Simulation summary

According to DFT (PBE), tetragonal BaZrIn<sub>3</sub>Sn<sub>3</sub> (P4mm) has a crystallographic density D<sub>x</sub> of 7.045 g/cm³, an average nearest-neighbour interatomic distance of 3.241 Å, a lattice parameter a of 4.778 Å, a lattice parameter c of 9.592 Å and a ⟨d<sub>NN</sub>⟩ (Ba site, 12-fold coordination) of 3.482 Å. According to PBE+SOC, t-zirconium oxide (at p = 2.5 GPa) (remark: doubtful) has a reciprocal of the direction-averaged inverse hole effective mass of 1.618 m_e. According to DFT (PBE), monoclinic ordered Zr<sub>0.5</sub>Ti<sub>0.5</sub>O<sub>2</sub> (C2/m) has a cell volume per atom of 13.1 A^3/atom. At the SCAN level, trigonal Pd<sub>3</sub>AgCuIn (P3m1) shows a DOS near E<sub>F</sub> (about ±0.2 eV) of 0.342 states/eV per atom. At the DFT (PBEsol) level, delafossite copper(I) aluminate (R-3m) (biaxially strained by -1.6% in the (0001) plane) shows an effective mass of electrons of 0.68 m_e. According to DFT (PBEsol), monoclinic Ti<sub>3</sub>CN<sub>2</sub> (C2/m) (biaxially strained by -3% in the (001) plane) has a lattice parameter a of 15.09 Å, a lattice constant b of 2.906 Å, a lattice parameter c of 5.255 Å, a crystallographic density D<sub>x</sub> of 5.584 g/cm³, an average nearest-neighbour interatomic distance of 2.081 Å and a shortest C–neighbor distance in the first coordination shell of 2.076 Å. According to r2SCAN meta-GGA, tetragonal Sr<sub>2</sub>TiRuO<sub>6</sub> (P4/mmm) (at p = 6 GPa) has a DOS near E<sub>F</sub> (about ±0.2 eV) of 0.125 states/eV per atom. At the DFT-LDA level, LiSbSe2 (Cm) (remark: doubtful: the gap is so narrow that the bands may be crossed or inverted) shows a calculated band-gap energy of 0.04 eV. At the CHGNet 0.3.0 (machine-learned potential) level, cubic Si<sub>4</sub>GeC<sub>3</sub> (P-43m) (under biaxial strain of +3% in the (001) plane, other dimensions fixed) shows a ΔE vs. the undeformed cell of 25.27 meV atom⁻¹ and an average of the two in-plane principal stresses (tension taken as positive) of 10.14 GPa. At the PET-OMat-S (machine-learned potential) level, KNbO3 (P4mm) (-0.8% biaxial strain in the (001) plane) shows a ΔE vs. the undeformed cell of 1.300 meV atom⁻¹ and an average of the two in-plane principal stresses (tension taken as positive) of -1.725 GPa. According to SevenNet-l3i5 (machine-learned potential), orthorhombic Pd<sub>3</sub>Ni<sub>3</sub>Sn<sub>2</sub> (Pmm2) has a lowest zone-centre optic mode frequency (negative when imaginary) of 86.55 cm^-1. At the rev-vdW-DF2 level, rhombohedral GeNbCSn (R3m) shows a cell volume per atom of 19.5 A^3/atom.